Computed values

crystal & space group & functional & cell volume per atom [Å³/atom] \\
\hline
CsRbLi$_2$Se$_2$ & P4mm, #99 & GGA-PBEsol & 27 \\